DFT results

compound & system & theory & remark & result \\
\hline
amorphous SiO2 with 4.1 OH per nm² & etch step (*O)3Si(OH) + HF(g) → (*O)2SiF(OH) + *OH (HF breaking the Si-O back bond, with a neighbouring group of the surface as the proton's relay), at a site where one Si atom starts bonded to O at 1.60, O at 1.63, O at 1.64, O at 1.64 Å, 1.45 nm² cell & ωB97M-V//r2SCAN+rVV10 & r2SCAN+rVV10 missed its lab check on barriers; a higher saddle may lie on the way; a lower path may exist; one patch of a glass that a learned potential made; one site of one small amorphous model; the saddle covers only a later part of the step; the saddle covers only part of the step; the surface is metastable, as it has a lower form & activation energy of the reverse reaction 1.72 eV \\
Si(100)-(2×1), with one Br on each dimer atom & etch step (*Si)2(*SiBr)SiBr + H2O(g) → (*Si)2(*SiBr)Si(OH) + HBr(g) (H2O replacing Br), 1.18 nm² cell & RPBE//r2SCAN+rVV10 & r2SCAN+rVV10 missed its lab check on barriers; a higher saddle may lie on the way; the saddle covers only a later part of the step; the saddle covers only part of the step; the saddle may be that of another motion & reverse activation barrier with respect to the adsorbed final state 1.19 eV \\
β-Si3N4(0001) with 6.0 OH and 6.0 NH per nm² & etch step (*N)2(*NH)Si(OH) + HF(g) + H2O(g) → (*N)(*NH)SiF(OH) + *NH + H2O(g) (HF breaking the Si-N back bond (to *N), with H2O as the proton's relay), 1.50 nm² cell & r2SCAN+rVV10 & this method missed its lab check on barriers; a higher saddle may lie on the way; the saddle covers only a later part of the step; the saddle covers only part of the step; the surface is metastable, as it has a lower form & reverse activation barrier with respect to the adsorbed final state 0.69 eV \\
otherwise H-covered Ge(001)-2×1 & reaction SnH3* + H* → SnH2* + H2(g) (elimination from an adsorbed fragment; the group's H leaves with the other site's H) at the two atoms of one dimer (Ge-SnH3 and Ge-H), 2.56 nm² cell & HSE06-D3(BJ)//r2SCAN+rVV10 & not checked against measurements; the path's product lies well above the lowest & Eb,rev referenced to the adsorbed products 0.08 eV \\
near-interface Ge dangling bond (back bonds: 2 Ge, 1 O) in GeO2 on Ge(001) & 0.9 Å into the Ge from interface 1, total charge 0, reaction: Ge• + HF → Ge-F + H & RPBE & one path at one site in one model; a route with other bond changes is lower; an end point may not be fully relaxed; the climb out of an intermediate well exceeds this barrier; more than one step, with one saddle converged; the path dips below its end; not checked against measurements & reverse reaction barrier 0.02 eV \\